Computed values

We ran r²SCAN on NiCu3Ru5 in Imm2 (-0.5% biaxial strain in the (001) plane) and found that its volume per atom is 13 A^3/atom.